PET-OMAD-S (machine-learned potential) gives CsCdBiBr6 (cesium cadmium bismuth bromide) (P312, No. 149) a softest optical mode frequency at q = 0 (negative if unstable) of 21.48 1/cm.
PET-MAD-S 1.6 (machine-learned potential) predicts that Mg2Pb2Se3Te (P1, No. 1) has a softest optical mode frequency at q = 0 (negative if unstable) of 39.29 1/cm.
MACE-MPA-0 (machine-learned potential) predicts that intermetallic Co3PtCu3 (R3m, No. 160) has a softest optical mode frequency at q = 0 (negative if unstable) of 43.09 1/cm.
DFT-PBEsol gives intermetallic NbNi4 (Imma, No. 74) a softest optical mode frequency at q = 0 (negative if unstable) of 83.54 1/cm.